DFT results

Calculations on the aqueous cleavage of the In-O bond of [In(OH)3-OSi(OH)3]⁻ (a cluster model of a silicate of In) by H2O2 (keeping its O-O bond) (microsolvated by 3 extra waters, 1 mol/L etchant, metal binds the entering ligand first) with ωB97M-V/C-PCM//B3LYP-D4 (remark: this method missed its lab check; the change with temperature is unreliable; the metal has fewer neighbors than in many solids, so may react far more easily than its film; the metal may hold too few waters; ωB97M-V's barriers on metals are below measured ones; forms with a further bridge, which can be much lower, were left out) yield a decadic logarithm of the Eyring–Polanyi rate per bond in s⁻¹ at 80 °C with etchant at 1 mol dm⁻³ of 6.0.
Calculations on In–N bond cleavage in In(OH)<sub>2</sub>(H<sub>2</sub>O)-NHIn(OH)<sub>2</sub>(H<sub>2</sub>O) (a cluster model of InN) by HF<sub>2</sub>⁻ in aqueous solution (explicit solvation by 3 extra H2O, etchant conc. 1 M, alternate mechanism to the lowest found, via initial addition of the new ligand to the metal) with LC-ωPBE-D3(BJ)/SMD//B3LYP-D4 (remark: this method missed its lab check; the metal has fewer neighbors than in many solids, so may react far more easily than its film; the metal may hold too few waters; ωB97M-V's barriers on metals are below measured ones; forms with a further bridge, which can be much lower, were left out) yield a free energy of activation ΔG<sub>act</sub> (25 °C, max. rise from reactants or any prior minimum) of 67.4 kJ/mol.
With r2SCAN + Kubo-Greenwood on PBEsol geometries, we obtain for randomly distributed substitutional Ru on Ta sites in trigonal Ta<sub>2</sub>N [P-3m1] (c = 12.1/100 per lattice site, or 18% relative to Ta sites only, static ions, directional average) a residual resistivity ρ<sub>0</sub> of 154 μΩ-cm and a residual resistivity per unit defect concentration of 13 μΩ cm per % of sites.
Calculations on N on O's site near the interface of amorphous HfO2 on amorphous InGa3Zn2O8 (6.4 Å into the amorphous InGa3Zn2O8 from interface 1, at a site bonded to 2 Ga + 1 In) with HSE (remark: one site in one model; this method missed its lab check) yield an A<sub>iso</sub>(14N) of the atom with the highest spin population, q = 0 of 33.3 MHz.